Computed values

formula  symmetry  system  method  remark  result
(Mg, W) co-doped layered hexagonal AlN with 12.5% Mg and 4.17% W on the cation sites, layers held flat  -  fully relaxed Al40Mg6W2N48 supercell, one special quasi-random structure  r2SCAN+rVV10  not checked against measurements  cell length a 3.331 Å; lattice constant c 4.191 Å
vanadium aluminum carbide V2AlC  P6_3/mmc  Ti_{i} center  RPBE on r2SCAN geometries  not checked against measurements; it pushes an atom of V off its site  dissolution energy of Ti, referenced to bulk Ti 3.49 eV
β-Si3N4(0001) with 6.0 surface NH2 and 6.0 surface NH species per square nanometre  -  reaction N-SiH2(NEt2)* + NH2 → N-SiH(NH2)(NEt2)* + H (ligand's substitution by a radical; following N-H* + SiH2(NEt2)2 → N-SiH2(NEt2)* + HNEt2; the grafted Si is bonded to one NH of the surface), surface cell area 1.50 nm²  HSE06-D3(BJ)//r2SCAN+rVV10 with a CCSD(T) cluster correction  not checked against measurements; a barrierless path may exist; a higher saddle may lie on the way; a lower path may exist  transition-state energy relative to the separated reactants 0.20 eV; Eb,rev referenced to the adsorbed products 0.97 eV
an O dangling bond (backed by one Si) with added H near the interface of SiO2 on Si(111) (model 2)  -  0.7 Å into the amorphous SiO2 from interface 2  HISS  one site in one model; shallow levels aren't counted; a lower structure may be missing  stable charge state throughout the Si band gap 0.00 e
Al2O3/4H-SiC(0001)  -  C atom (bonded to 1 F at 1.48 Å and 3 Si at 1.88 to 1.90 Å; bonded to the added F; 1.1 Å into the 4H-SiC from the interface at the C face (000-1) of 4H-SiC) at a C dangling bond (backed by three Si) with added F (charge 0; 0.4 Å into the 4H-SiC from the interface at the C face (000-1) of 4H-SiC) in a stack  HSE06 hybrid DFT  one small model of the interface; includes a wider rearrangement of the stack  IAO atomic charge of carbon in the electronic ground state -0.52 e
In-Ga-O in the amorphous phase (In:Ga at. ratio 1:1)  -  O atom (of a hydroxyl; neighbours Ga at 1.90 Å (which has 5 O), In at 2.08 Å (5 O); H at 0.966 Å; 0.97 Å from the defect) at interstitial H (charge +1; as a hydroxyl; nearest metals In at 2.5 Å, Ga at 2.5 Å, Ga at 2.7 Å, Ga at 3.1 Å and Ga at 3.1 Å)  LAK on r2SCAN geometries  such values missed their lab check; a learned potential made the glass; includes a lasting rearrangement of the glass; the sign means little, as η is near 1  nuclear quadrupole coupling constant C_Q of ¹⁷O -7.08 MHz; asymmetry parameter η of the electric field gradient tensor 0.77
the reaction SiH3Cl* → SiH3* + Cl* on Si-terminated tetragonal WSi2(112) precovered with 16.9 F per nm²  -  1.24 nm² cell  RPBE//rev-vdW-DF2  not checked against measurements; the surface itself rearranges; the layer rearranges into a higher form than its reference, and a lower one may exist; the layer has a lower arrangement that the search missed; may include a further rebuilding of the surface  reaction energy with each species adsorbed separately 1.75 eV
ZB InP  -  N_{P}-H_{i} associate, charge 0, spin 1/2, about C3v symmetry, nucleus: P with 4 In at 2.55 Å, 2.55 Å from the atom with the most spin, mean of 3 alike  HSE06 hybrid DFT  the isotropic part lacks core polarization  ³¹P isotropic hyperfine interaction a_iso 114 MHz; anisotropic part of the ³¹P hyperfine tensor, (A∥ − a_iso)/2 17.5 MHz
bare monoclinic HfO2(001)  -  O atom (bonded to C, and to Hf of the surface) of intact adsorbed CoCp(CO)2, coverage 0.95 per nm²  r2SCAN on r2SCAN+rVV10 geometries  the surface is metastable, as it has a lower form; a bond of the surface opens  Bader effective charge of oxygen in the ground state -1.26 e
Ga-Zn-O in the amorphous phase (Ga:Zn at. ratio 5:1)  -  O atom (bonded to 3 Ga at 1.87 to 1.89 Å), quenched sample no. 5, free of defects  HSE06 on r2SCAN geometries  such values missed their lab check; a learned potential made the glass  nuclear quadrupole coupling constant C_Q of ¹⁷O 6.02 MHz
Sn_3 on clean W-terminated WC(0001)  -  minimum-energy surface-parallel geometry  r2SCAN+rVV10  -  r_min(Sn-Sn) within the cluster 3.07 Å; shortest distance to a surface W atom 2.85 Å; Bader net charge on the supported cluster (positive = electron-deficient) -0.25 e; Hirshfeld net spin population N↑ − N↓ of the cluster 0.0 μB; binding energy of the cluster to the surface, relative to the free cluster in the same frozen geometry (positive if bound) 8.63 eV
β-Ga2O3  -  Al_{Ga}-Ti_{Ga} associate, charge 0, spin 1/2, on the Ga site with 6 O at a mean 2.00 Å and the Ga site with 6 O at a mean 2.00 Å, about C1 symmetry, nucleus: Al with 6 O at 1.87 to 2.00 Å, part of the defect, 3.04 Å from the atom with the most spin  HSE06 hybrid DFT  rough, as it's sensitive to the k-mesh; the isotropic part lacks core polarization  a_iso(²⁷Al) 23.7 MHz; ²⁷Al anisotropic hyperfine constant b (A∥ = a + 2b) 1.04 MHz
CH3CH(CH3)OH(ads) → CH3C(CH3)OH(ads) + H(ads) on Mo(110) at a (CH3)3CN precoverage of 2.9 nm⁻²  -  1.75 nm² surface supercell  RPBE//rev-vdW-DF2  the reactant is unbound in this method, so this means little  forward barrier Ea,fwd, referenced to the adsorbed reactant 1.80 eV
reaction Zr(CH3O)(MeCp)2(CH3)* → Zr(CH3O)(MeCp)2* + CH3* on Si-terminated ZrSi2(021) (axes c < a < b)  -  -  harmonic transition-state theory on rev-vdW-DF2  this method missed its lab check on barriers; only an estimate, as no saddle converged  log10(k1/s⁻¹), forward step, T = 200 °C 10.9; log10(k1/s⁻¹), forward step, T = 300 °C 11.4; log10(k1/s⁻¹), forward step, T = 400 °C 11.8; log10(k_rev/s⁻¹) at 300 °C, per site at unit coverages 2.2; log10 of the reaction probability per incident gas molecule at 300 °C 0.0
gallium aluminum phosphide Ga3AlP4  P-43m  Sr_{Ga} center, ordered alloy, chemical potentials referenced to the elemental phases  r2SCAN with HSE06 band edges  not converged with the cell's size; not checked against measurements  E_form (EF at midgap) 1.46 eV; preferred defect charge q with the electron chemical potential at mid-gap -1 e
CH3CH(CH3)OH* → CH3CH(CH2)OH* + H* on Ru(0001) with 1.9 nm⁻² of preadsorbed 1,3-cyclohexadiene  -  1.59 nm² cell, chd: 1,3-cyclohexadiene  harmonic transition-state theory on r2SCAN+rVV10//rev-vdW-DF2  the same calculation in rev-vdW-DF2 missed its lab check on clean surfaces' barriers; may be too fast, as any rise to the separated fragments isn't counted  log10(k1/s⁻¹), forward step, T = 200 °C 5.9; log10(k1/s⁻¹), forward step, T = 300 °C 7.0; log10(k1/s⁻¹), forward step, T = 400 °C 7.8
bare Ir(111)  -  surface Ir atom (bonded to 9 Ir, and to Ti of the adsorbate; level with the adsorbate-free surface's top heavy atom) beside intact adsorbed TiI4, coverage 0.98 per nm²  r2SCAN+rVV10  partly dissociated, with a bond stretched by over 18%; at best metastable, as a reacted form is lower  shortest Ir–Ir bond length 2.66 Å; longest Ir–Ir bond 2.76 Å; Ir–Ti(ads) bond length 2.30 Å
α-phase Al2O3(0001), bare  -  recoil ejection of O from the surface, kick 50° from the outward normal at a random open azimuth to the O atom with 3 O-Al bonds to the surface, 0.14 Å below the highest atom, 1.37 nm² cell at 0 K  PBEsol on r2SCAN geometries  not checked against measurements  neutral O removal energy at frozen geometry 9.47 eV
amorphous In-Zn oxide (In:Zn = 5:1)  -  O atom (bonded to 3 In and 1 Zn; 3.21 Å from the defect) at interstitial H (charge +1; as a hydroxyl; nearest metals Zn at 2.5 Å, In at 2.6 Å, In at 2.6 Å, In at 3.0 Å and Zn at 3.2 Å)  LAK on r2SCAN geometries  such values missed their lab check; a learned potential made the glass  nuclear quadrupole coupling constant C_Q of ¹⁷O 2.18 MHz
aqueous cleavage of the Si-Si bond of SiF-Si at a corner of a ten-atom cage cut from silicon and capped with H, as on a (111) face (a cluster model of silicon) by HF with H3O⁺  -  3 extra explicit H2O, [preassociated etchant] = 1 M, associative mechanism  LC-ωPBE-D3(BJ)/SMD//B3LYP-D4  this method missed its lab check  Gibbs energy of activation at 25 °C taken as the largest increase from the reactants or any preceding minimum 144.2 kJ/mol; log10 of the pseudo-first-order Eyring rate constant per bond in s⁻¹ at 25 °C and 1 mol/L preassociated etchant -12.5
bilayer of GaSe-type GaInS2 (S-Ga-In-S from the bottom) on SnSe2 in AbC BccB stacking  -  registry given bottom first, anions in caps, strained to a shared lattice constant a  HSE06-D3(BJ) on r2SCAN+rVV10 geometries  not checked against measurements  Δφ (electrostatic potential in vacuum, above minus below) -351.1 mV
(100)-oriented Si slab with a 2×1 reconstruction and every dimer atom singly terminated by F  -  one impact of a neutral 50 eV Ar atom, normal incidence aimed 1.28 Å from F and 1.26 Å from Si, the first 1.5 Å above the top and the second at the top, slab at 0 K, host's highest atom as depth zero with negative values above it  r2SCAN molecular dynamics  one trajectory, not a mean  slab kinetic energy at 0.8 fs 0.00 eV; slab kinetic energy at 5 fs 0.00 eV; slab kinetic energy at 9.2 fs 0.02 eV; slab kinetic energy at 13.5 fs 0.59 eV; slab kinetic energy at 18.1 fs 4.64 eV; slab kinetic energy at 22.9 fs 8.82 eV
wurtzite GaN  P6_3mc  Mn_{Ga}-N_{i} associate, charge -1, Cs symmetry, atom: the defect's N, with 1 N, 2 Ga and 1 Mn as neighbours  r2SCAN meta-GGA  -  on-site IFC along the stiffest principal axis (rest of the lattice fixed) 41.3 eV/Å²; middle eigenvalue of the on-site force-constant matrix with all other atoms held fixed 15.0 eV/Å²; self-force constant along the softest principal axis with the rest of the lattice frozen 11.7 eV/Å²
nickel silicide Ni2Si  Pnma  B_{i} diffusion, highest saddle point on the [010] migration path, B adjacent to 4 Ni and 2 Si  r2SCAN meta-GGA  -  minimum B-Ni distance 1.89 Å; minimum B-Si distance 1.97 Å; separation of the boron atom from the closest ideal B-neighboring silicon lattice site 1.61 Å; B jump distance 1.85 Å